DFT results

intermetallic Ni6AuAg3In2 (space group P3m1)
functional: r²SCAN
formation enthalpy: 0.1 eV/atom

GaAl2PAs2 (space group Immm)
functional: optB88-vdW
remark: doubtful: it includes the strain energy of another functional's geometry
formation enthalpy: -0.2 eV/atom

SrMgO2 (space group P3121)
functional: WC
formation enthalpy: -2.8 eV/atom

CsRbNb2N4 (space group F-43m)
functional: PET-OMAD-S (machine-learned potential)
formation enthalpy: -0.9 eV/atom

Fr2NaInF6 (francium sodium indium fluoride) (space group Fm-3m)
functional: PET-MAD-S 1.6 (machine-learned potential)
formation enthalpy: -3.0 eV/atom

Al1 In2 Pd1 Pt2 Zr3 (space group Amm2)
functional: HSE
formation enthalpy: -1.0 eV/atom

intermetallic BaPd2Al (space group Pmmn)
functional: GGA-PBEsol
formation enthalpy: -0.7 eV/atom

Ti5Te4 (titanium telluride) (space group I4/m)
functional: r²SCAN
remark: doubtful: it includes the strain energy of another functional's geometry
formation enthalpy: -0.8 eV/atom

intermetallic W3MoCr2 (space group P4/mmm)
functional: r²SCAN
formation enthalpy: 0.1 eV/atom

intermetallic Mg2YAg (space group F-43m)
functional: HSE
remark: doubtful: it includes the strain energy of another functional's geometry
formation enthalpy: -0.2 eV/atom

TaFeGe (tantalum iron germanide) (space group P6_3mc)
functional: PET-OMat-S (machine-learned potential)
formation enthalpy: -0.2 eV/atom

Cl2 I1 Na1 (space group P6_3/mmc)
functional: vdW-DF3-opt2
remark: doubtful: it includes the strain energy of another functional's geometry
formation enthalpy: -1.2 eV/atom

TaTe3 (tantalum telluride) (space group P2_1/m)
functional: r²SCAN+D3(BJ)-ATM+SOC
remark: doubtful: it includes the strain energy of another functional's geometry
formation enthalpy: -0.3 eV/atom

Ca4InSnGe4 (calcium indium tin germanide) (space group P4/m)
functional: MS-B86bl
remark: doubtful: it includes the strain energy of another functional's geometry
formation enthalpy: -0.5 eV/atom

intermetallic MgNi6Ga8 (space group R-3)
functional: r²SCAN-L
remark: doubtful: it includes the strain energy of another functional's geometry
formation enthalpy: -0.4 eV/atom

intermetallic Ca4AlSn3 (space group I4/mcm)
functional: BEEF-vdW
remark: doubtful: it includes the strain energy of another functional's geometry
formation enthalpy: -0.5 eV/atom

intermetallic ScPtGa (space group P-62m)
functional: HSE
formation enthalpy: -1.2 eV/atom

intermetallic Ni4AgPdSn8 (space group C2/m)
functional: MACE-MPA-0 (machine-learned potential)
formation enthalpy: -0.2 eV/atom

Mn6Co5Ge (manganese cobalt germanide) (space group Cmmm)
functional: optPBE-vdW
remark: doubtful: it includes the strain energy of another functional's geometry
formation enthalpy: 0.0 eV/atom

RhMn3Te8 (rhodium manganese telluride) (space group R-3m)
functional: r²SCAN
remark: doubtful: it includes the strain energy of another functional's geometry
formation enthalpy: -0.4 eV/atom

InBiTe2 (indium bismuth telluride) (space group R3m)
functional: r²SCAN+SOC
remark: doubtful: it includes the strain energy of another functional's geometry
formation enthalpy: -0.2 eV/atom

Pd8AgTe2 (palladium silver telluride) (space group C2/m)
functional: HSE
remark: doubtful: it includes the strain energy of another functional's geometry
formation enthalpy: -0.4 eV/atom

Na2LiWO3F3 (space group R3)
functional: LDA
formation enthalpy: -2.9 eV/atom

Cu2 Se3 Si1 (space group Cmc2_1)
functional: vdW-DF-cx
remark: doubtful: it includes the strain energy of another functional's geometry
formation enthalpy: -0.2 eV/atom